Calculated properties

| compound | space group | case | theory | remark | result |
|---|---|---|---|---|---|
| VN | P-6m2 | vacancy-mediated tantalum diffusion, on the V sublattice, in a pair with one V vacancy | RPBE on r²SCAN geometries | not checked against measurements | solute–vacancy binding enthalpy at 0 K (positive when the pair is bound) 0.57 eV |
| amorphous oxide with a metal composition of In:Ga:Zn = 10:1:1 | - | In atom (neighbours O at 2.05, 2.20 and 2.20 Å; nearest metal Zn at 2.90 Å; 2.78 Å from the defect) with the most spin in its sphere at an O vacancy holding one H (charge 0; as H on metal; the missing O was bonded to 3 In and 1 Ga; nearest metals Ga at 1.8 Å, In at 2.3 Å, In at 2.5 Å, In at 2.8 Å and In at 3.5 Å) | DFT-r2SCAN | a learned potential made the glass; it may ionize in a larger cell; this form is never the stable one in HSE06 | s-projected atomic spin population (PAW sphere) 0.209 electrons; atomic p spin population (PAW sphere) 0.092 electrons; d-orbital spin population in the atom's PAW sphere -0.001 electrons |
| an O vacancy near the interface of SiO2 on the polar faces of 4H-SiC (model 3) | - | 0.6 Å into the amorphous SiO2 from interface 2, the C face, (000-1), of 4H-SiC against SiO2, total charge +1, reaction: among the atoms of Si-H-C, a step that breaks C-H and Si-H and forms C-Si and O-H | DFT-HSE06 | one path at one site in one model; a more direct path may be much lower; the products have a lower arrangement; not checked against measurements | reverse activation energy 1.10 eV |
| hydroxylated monoclinic HfO2(-111), with 2.3 terminal OH and 2.3 bridging OH per nm² | - | reaction O-TiCl3* + H2O → O-TiCl2(OH)* + HCl (co-reactant's ligand exchange; following O-H* + TiCl4 → O-TiCl3* + HCl; the grafted Ti is bonded to two O of the surface), 1.31 nm² cell | rev-vdW-DF2//r²SCAN+rVV10 | not checked against measurements | adsorption energy E_ads of the reactant (negative = exothermic) -1.32 eV; ΔE from infinitely separated reactants to infinitely separated products 0.25 eV; net energy change from isolated reactants to isolated products at the most favorable site examined -0.24 eV |
| product complex of the gas-phase ligand exchange Rh(C2H4)2(acac) + Si2H6 → RhH(C2H4)2 + CH3C(O)CHC(CH3)OSiH2SiH3 | - | singlet; acac: acetylacetonate | ωB97X-D3(BJ) | - | molar entropy at 298 K and 1 bar referenced to the isolated reactants -175.0 J/(mol K); Rh–Si bond length for the shorter additional bond between the two reactants 2.19 Å; Rh–Si Mayer bond order (shorter extra bond linking the reactants) 0.89; Rh···Si separation in the longer of the additional bonds joining the reactants 2.41 Å; MBO(Rh–Si) for the longer additional inter-reactant bond 0.77; length of the extra rhodium-hydrogen bond connecting the two reaction partners 1.64 Å |
| amorphous Ga2O3 | - | Ga atom (bonded to 6 O; 3.90 Å from the defect) at interstitial H (charge -1; as H on metal; nearest metals Ga at 1.5 Å, Ga at 2.6 Å, Ga at 2.6 Å, Ga at 2.7 Å and Ga at 3.4 Å) | HSE06 on r²SCAN geometries | such values missed their lab check; a learned potential made the glass; usually not the lowest form at this charge | nuclear quadrupole coupling constant C_Q of ⁷¹Ga 9.4 MHz |
| Sn-doped GaSb (F-43m, 6.25% of Ga sites substituted, 1.1×10²¹ cm⁻³) | - | periodic impurity array (q = 0), undoped r2SCAN+rVV10 latt. params., w/o SOC | HSE06 on r²SCAN geometries | this method missed its lab check | rigid-band blue shift of the absorption edge of the undoped host at the same electron density 0.681 eV; Drude effective mass of the dopant-free host with as many conduction electrons, modelled with rigid bands 0.203 m₀; unscreened plasma energy Ep for an equal density of conduction electrons in the frozen band structure of the undoped crystal 2.73 eV |
| reaction CHCHCHCHCHCHO* + O* → CHCHCCHCHCHO* + OH* on the Rh(100) surface | - | - | harmonic transition-state theory on rev-vdW-DF2 | this method missed its lab check on barriers | log10 of the forward rate constant in s⁻¹ at 200 °C, per site at unit coverages -2.4; log10 of the forward rate constant in s⁻¹ at 300 °C, per site at unit coverages 0.3; log10 of the forward rate constant in s⁻¹ at 400 °C, per site at unit coverages 2.2; log10 of the reverse rate constant in s⁻¹ at 300 °C, per site at unit coverages -1.5 |
| amorphous oxide with a metal composition of In:Ga:Zn = 2:3:1 | - | O atom (bonded to 2 Ga and 1 Zn at 1.88 to 1.98 Å), quenched structure 8, no defects | DFT-r2SCAN | such values missed their lab check; a learned potential made the glass | ¹⁷O C_Q 5.25 MHz; η (EFG) 0.39 |
| a parallel bilayer of GaSe in AbbA BccB stacking | - | at -2% biaxial strain, sites lettered from the bottom, anions in capitals | rev-vdW-DF2 | not checked against measurements | electrostatic potential jump from the vacuum below to the vacuum above -24.8 mV; interlayer C-mode frequency (rigid-layer approximation) 12.7 cm^-1; interlayer breathing mode frequency in the rigid-layer approximation 24.5 cm^-1; atom-averaged electrostatic potential of the upper layer minus that of the lower layer -24.8 mV |
| amorphous In-Ga oxide (In:Ga = 1:2) | - | O atom (bonded to 3 In and 1 Ga; 3.85 Å from the defect) at an O vacancy (charge 0; the missing O was bonded to 2 In and 1 Ga; nearest metals Ga at 1.4 Å, In at 2.1 Å, In at 2.5 Å, Ga at 2.9 Å and Ga at 3.3 Å) | DFT-r2SCAN | not checked against measurements; a learned potential made the glass; with the core hole its sign may differ | initial-state chemical shift of the O 1s binding energy from its mean in the defect-free film 0.28 eV; O 1s binding energy shift in the initial-state approximation, relative to the same atom without the defect -0.16 eV |
| (0001) face of alpha-quartz SiO2 bearing 9.7 geminal silanols per square nanometer | - | etch step (*O)SiF3 + HCl(g) + NH3(g) → *OH + NH3(g) + SiClF3(g) (HCl breaking the last Si-O back bond, with NH3 as the proton's relay; once the site has reacted with 1 HF), in-plane cell area of 1.44 nm² | RPBE//r²SCAN+rVV10 | not checked against measurements; a proton is already shared or passed in the adsorbed state | energy change on co-adsorbing the two unreacted molecules (negative means bound) -0.62 eV |
| Ru | P63/mmc | Si_Ru + O_i defect complex, supercell of 96 sites, pair distance 2.94 Å, 3 shared host neighbours, O with 4 neighbouring Ru | RPBE on rescaled r²SCAN geometries | not checked against measurements | Eb (positive if bound) -0.200 eV |
| glassy La2Si2O7 | - | reaction Si-O + NH3 → Si-NH2 + H-O of one molecule with one Si-O bond, one scissile bond (1.62 Å, chosen for a low TS), attacked Si center bound to 4 O, leaving-group O to 1 Si and 2 La at 85° and 125° to the scissile bond | r²SCAN+rVV10 | this method missed its lab check on reaction energies; a learned potential made the glass; other bonds change too; the search is unsure in glasses with a metal | energy of the product minus that of the free molecule plus the empty glass -0.15 eV |
| dissociation of adsorbed CH3CH into adsorbed CH3 and CH on the Al-terminated (110) surface of D0₂₃ ZrAl3 | - | - | RPBE//rev-vdW-DF2 | - | forward barrier Ea,fwd, referenced to the adsorbed reactant 1.93 eV |
| CaF2 | Fm-3m | complex of an oxygen atom occupying a fluorine lattice site and an oxygen atom occupying a fluorine lattice site, charge 0, D2h symmetry, local vibrational mode: the 2nd highest of 3 | DFT-r2SCAN | - | fraction of the mode's kinetic energy on one of the two O atoms of the defect 0.36; proportion of the vibrational mode's kinetic energy carried by the other atom of the defect's O pair 0.32; fraction of the mode's kinetic energy on a Ca atom 2.24 Å from the defect's O atom 0.10; fraction of the mode's kinetic energy on a Ca atom 2.25 Å from the defect's O atom 0.10; angle between ⟨110⟩ and the displacement of one of the two O atoms in the defect 0 degrees |
| amorphous oxide with a metal composition of In:Ga:Zn = 3:2:1 | - | O atom (bonded to 2 In and 1 Ga; 2.59 Å from the defect) at interstitial H (charge -1; as H on metal; nearest metals In at 1.8 Å, In at 2.2 Å, Ga at 3.0 Å, Zn at 3.6 Å and In at 3.7 Å) | DFT-r2SCAN | such values missed their lab check; a learned potential made the glass; usually not the lowest form at this charge; includes a lasting rearrangement of the glass | ¹⁷O C_Q 5.84 MHz; η (EFG) 0.63 |
| bare Ge(100), with buckled dimers (p(2×2)) | - | band of the antisymmetric Si-C stretch of CH3 bonded to Si (mixed with the rock of CH3 bonded to Si; one mode per cell) at the reacting site after the step SiMe3(NMe2) → SiMe3* + NMe2*, 1.3 nm² cell | r²SCAN+rVV10 | the product may have lower forms | average bond length for the stretching mode 1.871 Å; Cartesian harmonic force constant k coupling the two atoms along their bond 14.3 eV/Å²; assigned motion's contribution to the vibrational band 50 % |
| zinc-blende GaP | F-43m | arsenic interstitial defect, defect charge -1, concentration 1e20 cm⁻³, carrier-phonon scattering not included | PBEsol (partly with r²SCAN force constants) + T-matrix and Boltzmann transport | the same calculation in r2SCAN missed its lab check on dopants that give free carriers; the defect's scattering is probably a little low; from a small supercell, whose images affect the defect strongly | mean phonon scattering rate at 0.5 THz due solely to defect-induced IFC changes 0.23 ns⁻¹; mean phonon scattering rate at 1 THz due solely to defect-induced IFC changes 7.5 ns⁻¹; mean phonon scattering rate at 1.5 THz due solely to defect-induced IFC changes 150 ns⁻¹; mean phonon scattering rate at 2 THz due solely to defect-induced IFC changes 120 ns⁻¹; mean phonon scattering rate at 3 THz due solely to defect-induced IFC changes 87 ns⁻¹ |
| added nitrogen atom in amorphous Ru72B28 | - | mean of the model structures | DFT-r2SCAN | not checked against measurements; a most stable site has a host atom moved to another place, and a lower one may have been missed; an unconverged hop may be higher; a learned potential made the glass | ΔE_ZPE for the activation energy of diffusion -0.03 eV |
| bare GaSb(110) | - | etch step (*Sb)2(*SbBr)GaBr → the surface without it + GaBr(g) (GaBr leaving; once the site has reacted with 1 Br2), 1.58 nm² cell | r²SCAN+rVV10 | it's only for a move to another site; the saddle may be that of another motion | length of the shortest of 3 scissile Ga-Sb bonds in the transition-state geometry 2.94 Å; Ga–Sb separation at the saddle point (longest of 3 bonds broken in the reaction) 5.16 Å; minimum possible magnitude of the TS imaginary frequency 87 cm^-1 |
| gaseous Mo((CH3)3CNH)((CH3)3CN)(CH3O)Cl2 | - | - | ωB97X-D3(BJ) | - | μ 1.83 D |
| NH2/H-terminated AlN(10-10) (one NH2 on each top-layer Al, one H on each top-layer N) | - | surface N atom (bonded to 3 H and Al; donating an H bond to N, donating an H bond to O; 0.1 Å above the adsorbate-free surface's top heavy atom) beside reacted acetic acid (split into C2H3O2 (with no bond to the surface) and H (on N)), adsorption density 1.08 nm⁻² | r²SCAN+rVV10 | other products may be lower | minimum bond distance r_min(N–H) 1.02 Å; longest N–H bond 1.05 Å; r(N-Al) 1.91 Å; length of the hydrogen bond donated to nitrogen, measured between H and the acceptor 1.91 Å; length of the hydrogen bond donated to oxygen, measured between H and the acceptor 1.67 Å |
| zinc-blende AlAs | F-43m | vacancy of As, net spin 0 μB at charge +3 and 1 μB at charge +2 | DFT-HSE06 | one charge is never the lowest (negative U); such barriers missed their lab check, and real ones can be far lower | classical barrier for hole capture at charge state +2 (configuration-coordinate diagram) 0.01 eV; activation barrier for capture of a hole at charge +2, Marcus model 0.00 eV |
| bilayer of HfSSe (S-Hf-Se from the bottom) in AbC BcA stacking | - | site letters run upward through the stack, cations lowercase and anions uppercase | rev-vdW-DF2 with spin-orbit coupling | not checked against measurements | energy of the valence band top at the Gamma point measured from the vacuum level above -5.754 eV; projected weight of the highest-energy valence band state on layer 1 from the bottom 28 %; projected weight of the highest-energy valence band state on layer 2 from the bottom 72 %; CB edge position (M point) vs. top vacuum level -5.327 eV; CBM weight on layer 1 from the bottom 56 %; CBM weight on layer 2 from the bottom 44 % |
| outward F diffusion step at the TiSi(210) surface terminated by Si and Ti | - | axes b < c < a, the most weakly bound atom of an adsorbed layer of 5.1 F atoms/nm² (5 per cell), with the others left on the surface, from its most stable site 2.15 to 4.3 Å deep to that up to 2.15 Å deep | BEEF-vdW on rescaled rev-vdW-DF2 geometries | not checked against measurements | ZPE-uncorrected overall barrier 0.87 eV |
| atomic S on the TiN(100) surface | - | 1.4 S/nm², most stable site | RPBE on rescaled rev-vdW-DF2 geometries | the same calculation in rev-vdW-DF2 missed its lab check on pure metals | S adsorption energy E_ads referenced to gas-phase H2S minus H2 (negative values are exothermic) -0.38 eV |
| non-crystalline InGaZnO4 | - | Zn atom (bonded to 4 O; 1.87 Å from the defect) at an O vacancy (charge +2; the missing O was bonded to 1 In, 1 Ga and 2 Zn; nearest metals Zn at 1.9 Å, Ga at 2.0 Å, Zn at 2.4 Å, In at 2.5 Å and Ga at 3.2 Å) | DFT-r2SCAN | not checked against measurements; a learned potential made the glass; without the cell's charged background, about 0.2 eV higher per unit of positive charge; with the core hole its sign may differ | initial-state chemical shift of the Zn 1s binding energy from its mean in the defect-free film -0.17 eV; Zn 1s binding energy shift in the initial-state approximation, relative to the same atom without the defect 0.24 eV |
| amorphous oxide with a metal composition of In:Ga:Zn = 1:3:6 | - | O atom (neighbours Ga at 1.90 Å (which has 4 O), Zn at 1.97 Å (4 O), Zn at 2.02 Å (4 O), Zn at 2.09 Å (4 O); 1.88 Å from the defect) at an O vacancy (charge +2; the missing O was bonded to 1 Ga and 2 Zn; nearest metals Zn at 1.8 Å, Ga at 2.4 Å, Zn at 2.5 Å, Zn at 2.7 Å and Ga at 2.8 Å) | HSE06 ΔSCF on r²SCAN geometries | not checked against measurements; a learned potential made the glass; includes a lasting rearrangement of the glass; without the cell's charged background, about 0.2 eV higher per unit of positive charge | oxygen 1s core-level binding energy minus its mean value in the film without defects 1.10 eV |
| isolated neutral Re–Ir atom pair | - | lowest state found, head-on (180° c.m. scattering), c.m. energies | scalar-relativistic PBE0 | not checked against measurements | r_min at 300 eV 0.995 Å; r_min at 1000 eV 0.768 Å; r_min at 3000 eV 0.583 Å |
| solid Nb(C5H15N2Si)(NtBu)(NMe2)2 (C5H15N2Si has SMILES CN(C)[N-][Si](C)(C)C) | - | molecular solid, P21/c, 8 f.u. per primitive cell, assumed isostructural with the tantalum analogue | r²SCAN-D4//rev-vdW-DF2 | the same calculation in rev-vdW-DF2 missed its lab check on differences between like compounds | magnitude of the static lattice energy (vibrations neglected) 100.7 kJ mol⁻¹; enthalpy of sublimation at 298 K, estimated as the static sublimation energy minus 2RT 95.8 kJ mol⁻¹; D4 dispersion contribution to the static sublimation energy 71.1 kJ mol⁻¹ |
| GaN | P63mc | ordered alloy with B substituting for 1 of 8 Ga atoms, B4 parent lattice, cell formula Ga7BN8, cell symmetry P3m1, total charge 0 | RPBE | - | average lattice constant a (per host unit cell) 3.168 Å; mean cell parameter c, normalised to the host cell 5.139 Å |